Calculated properties

compound; symmetry; case; functional; result
NiAs2 (nickel diarsenide); Pa-3; constrained to the PtAs2 lattice; PBE; lowest optical phonon at the zone centre (negative if imaginary) 85.44 cm⁻¹
C11b tungsten disilicide; -; -0.75% biaxial strain parallel to (100); PET-OMat-S (machine-learned potential); lowest optical phonon at the zone centre (negative if imaginary) 256.9 cm⁻¹
SiTi; Fm-3m; -1.5% biaxial strain parallel to (001); LDA; lowest optical phonon at the zone centre (negative if imaginary) 411.7 cm⁻¹
C (carbon); -; two-dimensional structure; AIREBO (force field); lowest optical phonon at the zone centre (negative if imaginary) 512.4 cm⁻¹
Ge3Zr2HfO9; P-3m1; -; MACE-MPA-0 (machine-learned potential); lowest optical phonon at the zone centre (negative if imaginary) -206.9 cm⁻¹
Sb2STe2; R3m; +0.5% biaxial strain parallel to (0001); PBE+D3(BJ); lowest optical phonon at the zone centre (negative if imaginary) 51.38 cm⁻¹
InGa2PAs2; P3m1; -; PBE; lowest optical phonon at the zone centre (negative if imaginary) 45.71 cm⁻¹
wurtzite indium nitride; P63mc; +2.4% (0001) biaxial strain, out-of-plane dimension fixed; PBEsol; lowest optical phonon at the zone centre (negative if imaginary) 81.46 cm⁻¹
Mo-Ag compound Mo3Ag; Pm-3n; -; EAM (force field); lowest optical phonon at the zone centre (negative if imaginary) 128.0 cm⁻¹
rock-salt silver bromide; -; +1% biaxial strain parallel to (111); PW91; lowest optical phonon at the zone centre (negative if imaginary) 66.54 cm⁻¹
InSe (indium monoselenide); -; two-dimensional structure, strained +2% along both in-plane axes; PET-MAD-S 1.6 (machine-learned potential); lowest optical phonon at the zone centre (negative if imaginary) 33.10 cm⁻¹
TaNb2CN2; P3m1; -; MACE-MPA-0 (machine-learned potential); lowest optical phonon at the zone centre (negative if imaginary) 111.8 cm⁻¹
cubic perovskite lanthanum aluminate; -; ε = -4.5% along [111], all other strain components zero; LDA; lowest optical phonon at the zone centre (negative if imaginary) 176.8 cm⁻¹
Fe2Co3Au3; P-4m2; -; EAM (force field); lowest optical phonon at the zone centre (negative if imaginary) 75.83 cm⁻¹
Fe-Co-Ni compound Fe2Co3Ni; Cm; -; SevenNet-0 (machine-learned potential); lowest optical phonon at the zone centre (negative if imaginary) -40.13 cm⁻¹
MgBaS2O7; Ama2; -; SevenNet-0+D3(BJ) (machine-learned potential); lowest optical phonon at the zone centre (negative if imaginary) -475.8 cm⁻¹
AlN; Fm-3m; -3% biaxial strain in the (001) plane, other dimensions held; MEAM (force field); lowest optical phonon at the zone centre (negative if imaginary) 401.6 cm⁻¹
ordered SnS0.5Se0.5; R-3m; -; PBEsol; lowest optical phonon at the zone centre (negative if imaginary) 34.43 cm⁻¹
CSi3; R3m; -; PBE; lowest optical phonon at the zone centre (negative if imaginary) 149.3 cm⁻¹
LiZn2Tl; I4/mmm; -; SevenNet-l3i5 (machine-learned potential); lowest optical phonon at the zone centre (negative if imaginary) 68.18 cm⁻¹
MnPtSb (manganese platinum antimonide); F-43m; -; PBE; lowest optical phonon at the zone centre (negative if imaginary) 157.3 cm⁻¹
WO3; Pm-3m; -; PBEsol; lowest optical phonon at the zone centre (negative if imaginary) -249.3 cm⁻¹
Ag-Ni-Sn compound AgNiSn2; P-3m1; -; PBEsol; lowest optical phonon at the zone centre (negative if imaginary) 111.1 cm⁻¹
ordered AgGa0.5Al0.5O2; P-3m1; -; PBEsol; "lowest optical phonon at the zone centre (negative if imaginary) 41.31 cm⁻¹; mean electronic relative permittivity 6.091; long-wavelength refractive index (mean over directions) 2.468; birefringence (extraordinary less ordinary index) -0.164"
InBNP; P3m1; -0.8% biaxial strain parallel to (0001); PET-MAD-S 1.6+D3(BJ) (machine-learned potential); lowest optical phonon at the zone centre (negative if imaginary) 132.9 cm⁻¹
ordered CdS0.2Se0.4Te0.4; R3m; -; PET-OMat-S (machine-learned potential); lowest optical phonon at the zone centre (negative if imaginary) -75.34 cm⁻¹
ordered Hf0.75Ti0.25O2; Amm2; constrained to the Hf3ZrO8 lattice; PBEsol; "lowest optical phonon at the zone centre (negative if imaginary) -167.3 cm⁻¹; mean electronic relative permittivity 5.870"
SrBaMg4Sb4; P2/m; -; PBEsol; lowest optical phonon at the zone centre (negative if imaginary) 64.95 cm⁻¹
In2MnFeO6 (indium manganese iron oxide); P-6m2; -; CHGNet 0.3.0 (machine-learned potential); lowest optical phonon at the zone centre (negative if imaginary) 67.90 cm⁻¹
RuMoN2 (ruthenium molybdenum nitride); R-3m; -; PET-OMat-S (machine-learned potential); lowest optical phonon at the zone centre (negative if imaginary) -319.2 cm⁻¹
InVO4 (indium vanadate); I41/amd; -; PBEsol; "lowest optical phonon at the zone centre (negative if imaginary) 34.57 cm⁻¹; mean electronic relative permittivity 4.838; long-wavelength refractive index (mean over directions) 2.200; birefringence (extraordinary less ordinary index) 0.143"
Ni-Cu-Sn compound Ni3Cu3Sn2; R-3m; -; PBE; lowest optical phonon at the zone centre (negative if imaginary) 41.09 cm⁻¹